crystal	system	method	remark	Mg substitution energy, rocksalt MgO consumed and monoclinic HfO<sub>2</sub> produced [eV per Mg]
free-standing (101) slab of tetragonal (P42/nmc) Hf<sub>0.5</sub>Zr<sub>0.5</sub>O<sub>2</sub> with 6 cation layers	indices based on a 3.6 × 3.6 × 5.2 Å cell, Hf/Zr alternating planes, bare surfaces, 1 Mg at Hf sites with 1 V_O per 45 Å² cell, dopants in the central layers	one-shot HSE06 on r²SCAN+rVV10 orbitals and geometries	not checked against measurements; includes the doped film's leaving its phase	-0.157